crystal; system; method; remark; result
5-layer stack of BN in Ab Bc Cb Ac Ca stacking; stacking written from the bottom layer up, anion sites capitalized; rev-vdW-DF2; not checked against measurements; "VBM relative to the vacuum level above -6.040 eV; CBM vs. vacuum (top surface) -1.942 eV"
5-layer stack of WSe2 in AbA BcB CbC BcB AbA stacking; stacking written from the bottom layer up, anion sites capitalized; r2SCAN+rVV10; not checked against measurements; "valence band edge Ev at the zone centre relative to the vacuum above the top surface -5.026 eV; proportion of the valence-band-edge state localised in layer 1 from the bottom 5 %; proportion of the valence-band-edge state localised in layer 2 from the bottom 26 %; proportion of the valence-band-edge state localised in layer 3 from the bottom 40 %; proportion of the valence-band-edge state localised in layer 4 from the bottom 26 %; proportion of the valence-band-edge state localised in layer 5 from the bottom 5 %"
a 5-layer stack of WS2 in AbA BcB CbC AcA CbC stacking; sites lettered from the bottom, anions in capitals; DFT (LDA); not checked against measurements; "VBM relative to the vacuum level above -5.305 eV; CBM vs. vacuum (top surface) -4.353 eV"
4-layer MoS2 homostructure with AbA CaC AcA CbC interlayer registry; stacking written from the bottom layer up, anion sites capitalized; optB86b-vdW; not checked against measurements; "VBM relative to the vacuum level above -5.577 eV; CBM vs. vacuum (top surface) -4.559 eV"